{"compound": "a-SiO₂ with OH:Si = 1:6 (Si₃₆O₇₅H₆ cell)", "system": "reaction Si-O + NH3 → Si-NH2 + H-O of one molecule with one Si-O bond, at one 1.61 Å bond picked as typical, with the attacked Si bonded to 4 O, and the leaving O to 2 Si at an angle of 156° to the bond", "method": "r2SCAN+rVV10", "remark": "barely checked against measurements; the glass is a bond-switching model; probably about 0.2 eV too low, to judge by coupled cluster on molecules", "barrier height ΔE‡ relative to the infinitely separated molecule and glass [eV]": 1.48, "barrier height from the molecule's lowest-energy configuration adjacent to the bond [eV]": 1.84}
{"compound": "am-InGaZnO₄ with a surface OH concentration of 6.9 per nm²", "system": "surface Zn atom (bonded to 3 O, and to O of the adsorbate; 1.0 Å below the adsorbate-free surface's top heavy atom) beside the adsorbed product of the step O-Mg(C5H5)* + H2O → O-Mg(OH)* + CpH (earlier: MgCp2 binds at O-H and loses Cp as CpH), coverage 0.86 per nm²", "method": "r2SCAN ΔSCF on r2SCAN+rVV10 geometries", "remark": "its lab check passed, but had no case like this; one small patch, and a learned potential made the glass; the surface is metastable, as it has a lower form; its calibration, in a metal, may not carry over; the product may have lower forms", "Zn 2p3/2 core-electron binding energy (CEBE) from the adsorbate-free substrate's vacuum level on a scale anchored to one measured line [eV]": 1025.75}
{"compound": "WC", "space_group": "P-6m2", "system": "vacancy-mediated migration of Co, on W's site, paired with a vacancy of W, rich limits set by the pure elements or spontaneous vacancies, ignoring other compounds", "method": "RPBE on r2SCAN geometries", "remark": "the same calculation in r2SCAN missed its lab check; diffusion in real samples may be far faster", "Q with thermal equilibrium vacancies (W-rich limit) [eV]": 9.10, "Q with thermal equilibrium vacancies (C-rich limit) [eV]": 8.69}
{"compound": "Pca2₁ ZrO₂ with La on 3.12% and Nb on 3.12% of the cation sites", "system": "stress-free, one quasi-random Zr30LaNbO64 cell, single domain, axis 1 the long one and 3 along the polarization as counted from fluorite", "method": "DFT (r2SCAN)", "remark": "not checked against measurements", "piezoelectric stress constant e33 [C m⁻²]": -1.65, "piezoelectric stress constant e31 [C m⁻²]": -2.34, "piezoelectric stress constant e32 [C m⁻²]": -1.96, "piezoelectric stress constant e15 [C m⁻²]": -0.34, "piezoelectric stress constant e24 [C m⁻²]": 0.79}
{"compound": "a shorted capacitor of wurtzite Al0.67Sc0.33N (0001) between Ti-ended TiN(111) electrodes", "system": "8 cation planes thick, ordered alloy with zigzag chains of the rarer cation, rock-salt TiN strained to fit the film, abrupt single-domain model, with 1 N added for each outermost cation at its top interface, polarized toward the top interface, at the interface that the polarization points toward", "method": "r2SCAN+rVV10", "remark": "not checked against measurements; the electrode is strained by up to 5.6%", "surface density of contacts between the film's N and the electrode's Ti [per nm²]": 32.6, "shortest contact distance between film N and electrode Ti atoms [Å]": 1.91, "average contact length d_avg from nitrogen in the film to titanium in the electrode [Å]": 1.97, "surface density of contacts between the film's Al and the electrode's Ti [per nm²]": 10.9, "shortest contact distance between film Al and electrode Ti atoms [Å]": 3.09, "average contact length d_avg from aluminum in the film to titanium in the electrode [Å]": 3.19}
{"compound": "wurtzite GaN", "space_group": "P63mc", "system": "interstitial Pt, net spin 0 μB at charge +4 and 1 μB at charge +3", "method": "DFT (r2SCAN)", "remark": "one charge is never the lowest (negative U); one charge would lose its carrier to a band; such energies were too low in their lab check", "vertical PL energy, conduction band electron captured by the defect at q = +4 [eV]": 1.78, "vertical photoionisation energy for hole release from charge state +4 [eV]": 0.58}
{"compound": "the reaction CH3CH* + O* → CH2CH* + OH* on Ru(10-15)", "method": "optB88-vdW//rev-vdW-DF2", "remark": "not checked against measurements", "reaction energy at infinite separation of the adsorbed species [eV]": 0.22}
{"compound": "O vacancy with 2 added F atoms near the amorphous Al₂O₃/bixbyite In₂O₃(001) interface", "system": "5.2 Å into the amorphous Al2O3 from interface 1", "method": "DFT (r2SCAN)", "remark": "one site in one model; a nearby site is lower; a lower state of another sort isn't counted; a lower structure may be missing; not checked against measurements", "binding energy (positive if bound) relative to 2 free F atoms (Fermi level at the VBM of bixbyite In2O3) [eV]": 7.76, "binding energy (positive if bound) relative to 2 free F atoms (Fermi level at mid-gap of bixbyite In2O3) [eV]": 9.43, "binding energy (positive if bound) relative to 2 free F atoms (Fermi level at the CBM of bixbyite In2O3) [eV]": 11.09}